DFT results

We ran PET-OMAD-S (machine-learned potential) on the (100) surface of NaCa3Bi2H [Immm] (9.2 Å film) and found that its surface energy is 0.72 J/m².
When the (10-10) surface of NiZn2Al6 [P-62m] (11.9 Å film) is calculated with PBEsol, the surface energy is 1.04 J/m².
We ran SevenNet-0 (machine-learned potential) on the NaCaCoH6(110) surface [F-43m, no. 216] (7.3 Å slab) and found that its surface energy is 0.39 J/m².
We ran r2SCAN on the Pd6Ag5Bi(010) surface [Cmmm, no. 65] (18.7 Å slab) and found that its surface energy is 1.27 J/m².
When the CaPdBi(110) surface [F-43m, no. 216] (9.5 Å slab) is calculated with r2SCAN, the surface energy is 0.73 J/m².
When the ScAlGe(100) surface [Cmcm, no. 63] (3.9 Å slab) is calculated with HSE06 (remark: doubtful: it includes the strain energy of another functional's geometry), the surface energy is 1.35 J/m².
We ran HSE06 on the WTiSiGe3(100) surface [C2, no. 5] (4.2 Å slab) (remark: doubtful: it includes the strain energy of another functional's geometry) and found that its surface energy is 1.22 J/m².
We ran MACE-MPA-0 (machine-learned potential) on the Zr3ZnIn2(110) surface [P4/mmm, no. 123] (4.4 Å slab) and found that its surface energy is 1.25 J/m².
We ran WC on the (100) surface of BaGa3Al [I4mm] (13.6 Å film) (remark: doubtful: it includes the strain energy of another functional's geometry) and found that its surface energy is 0.81 J/m².
We ran PET-MAD-S 1.6 (machine-learned potential) on the Pd3Se(110) surface [Cmcm, no. 63] (4.5 Å slab) and found that its surface energy is 1.07 J/m².
We ran PET-OMAD-S+D3(BJ) (machine-learned potential) on the (10-10) surface of SrTe [P63/mmc] (8.0 Å film) and found that its surface energy is 0.70 J/m².
We ran PBEsol on the Pt7Ni4(100) surface [P-1, no. 2] (13.6 Å slab) and found that its surface energy is 2.26 J/m².
We ran r2SCAN on the (001) surface of AuIn [Cmcm] (12.8 Å film) and found that its surface energy is 0.83 J/m².
When the Ti2CoCu(110) surface [Fm-3m, no. 225] (4.2 Å slab) is calculated with PET-OMat-S (machine-learned potential), the surface energy is 1.44 J/m².
When the MnCo2(001) surface [Cmcm, no. 63] (9.7 Å slab) is calculated with LDA (remark: doubtful: it includes the strain energy of another functional's geometry), the surface energy is 3.44 J/m².
When the Al5AsSb4(100) surface [Imm2, no. 44] (4.3 Å slab) is calculated with MACE-MPA-0 (machine-learned potential), the surface energy is 0.47 J/m².
We ran SevenNet-0 (machine-learned potential) on the (001) surface of Na2HgF4 [C2/m] (5.1 Å film) and found that its surface energy is 0.25 J/m².
We ran r2SCAN on the ZrTaIr2(110) surface [P4/mmm, no. 123] (8.4 Å slab) and found that its surface energy is 2.43 J/m².
We ran SevenNet-l3i5 (machine-learned potential) on the NiZnAl4(110) surface [I41/amd, no. 141] (8.2 Å slab) and found that its surface energy is 1.12 J/m².
When the HfSnGe2O8(100) surface [Cmmm, no. 65] (9.7 Å slab) is calculated with HISS+SOC (remark: doubtful: it includes the strain energy of another functional's geometry), the surface energy is 1.36 J/m².
We ran r2SCAN on the VIrCoAl(110) surface [F-43m, no. 216] (8.3 Å slab) (remark: doubtful: it includes the strain energy of another functional's geometry) and found that its surface energy is 2.43 J/m².
When the PbSn4Se5(100) surface [C2/m, no. 12] (18.3 Å slab) is calculated with LAK (remark: doubtful: it includes the strain energy of another functional's geometry), the surface energy is 0.07 J/m².
When the (100) surface of Ag7Al [I4/mmm] (6.1 Å film) is calculated with r2SCAN, the surface energy is 1.05 J/m².
We ran HSE06 on the MgLa2(110) surface [P4/mmm, no. 123] (5.3 Å slab) (remark: doubtful: it includes the strain energy of another functional's geometry) and found that its surface energy is 0.76 J/m².